Simulation summary

We ran PBEsol ΔSCF on r2SCAN+rVV10 geometries on a V atom (in C6H16O4V; bonded to 4 O, and to O of the surface) of the adsorbed product of the step O-VO(OiPr)2* + H2O → O-V(OH)2(OiPr)2* (earlier: VO(OiPr)3 binds at O-H and loses OiPr as iPrOH) on α-cristobalite SiO2(101) with 4.9 single silanols per nm² (coverage 0.61 per nm²) (remark: not checked against measurements; the product may have lower forms; less sure, as electrons probably drifted into a level that the hole pulls down; less sure for a transition metal in a compound) and found that its core-level V 2p3/2 binding-energy shift (relative to V bonded to 4 O in gaseous VO(OiPr)3) is 1.10 eV.